Pd2Ag6Au3 [No. 2] by r²SCAN → palladium 4d density of states at the Fermi energy per eV per palladium atom 0.31, silver 4d density of states at the Fermi energy per eV per silver atom 0.042, gold 5d density of states at the Fermi energy per eV per gold atom 0.077
InTa2Se4 [Imm2] by r2SCAN+rVV10 → indium 5s density of states at the Fermi energy per eV per indium atom 0.031, indium 5p density of states at the Fermi energy per eV per indium atom 0.083, tantalum 5d density of states at the Fermi energy per eV per tantalum atom 0.97, selenium 4p density of states at the Fermi energy per eV per selenium atom 0.098
AgAu5In2 [No. 55] by r²SCAN → silver 4d density of states at the Fermi energy per eV per silver atom 0.053, gold 5d density of states at the Fermi energy per eV per gold atom 0.082, indium 5s density of states at the Fermi energy per eV per indium atom 0.12, indium 5p density of states at the Fermi energy per eV per indium atom 0.43
BaBi(CO3)2 [C2/c] by r²SCAN → barium 5d density of states at the Fermi energy per eV per barium atom 0.001, bismuth 6s density of states at the Fermi energy per eV per bismuth atom 0.007, bismuth 6p density of states at the Fermi energy per eV per bismuth atom 0.16, carbon 2p density of states at the Fermi energy per eV per carbon atom 0.001, oxygen 2p density of states at the Fermi energy per eV per oxygen atom 0.003
CaPt5B2 [No. 71] by r²SCAN → calcium 3d density of states at the Fermi energy per eV per calcium atom 0.10, platinum 5d density of states at the Fermi energy per eV per platinum atom 0.28, boron 2p density of states at the Fermi energy per eV per boron atom 0.20
Ba3Sr3InGa2 [No. 189] by r²SCAN → barium 5d density of states at the Fermi energy per eV per barium atom 0.36, strontium 4d density of states at the Fermi energy per eV per strontium atom 0.26, indium 5s density of states at the Fermi energy per eV per indium atom 0.007, indium 5p density of states at the Fermi energy per eV per indium atom 0.55, gallium 4s density of states at the Fermi energy per eV per gallium atom 0.009, gallium 4p density of states at the Fermi energy per eV per gallium atom 0.87
WIrB4 [P-6m2] by r²SCAN → tungsten 5d density of states at the Fermi energy per eV per tungsten atom 0.39, iridium 5d density of states at the Fermi energy per eV per iridium atom 0.81, boron 2p density of states at the Fermi energy per eV per boron atom 0.13
Zr2GaGe3 [No. 38] by r²SCAN → zirconium 4d density of states at the Fermi energy per eV per zirconium atom 0.49, gallium 4s density of states at the Fermi energy per eV per gallium atom 0.021, gallium 4p density of states at the Fermi energy per eV per gallium atom 0.15, germanium 4s density of states at the Fermi energy per eV per germanium atom 0.012, germanium 4p density of states at the Fermi energy per eV per germanium atom 0.11